DFT results

Crystal & Space group & Case & Functional & Result \\
\hline
LuLaP$_{2}$ & R-3m, #166 & ordering with P2/m symmetry, 50% of pairs unlike & MACE-MPA-0 (machine-learned potential) & volume 24.1 Å^3/atom \\
PtNiTi$_{6}$ & Pm-3, #200 & - & r2SCAN & mean density of states in a window of roughly ±0.2 eV centred on E$_{F}$ 1.172 states/eV per atom \\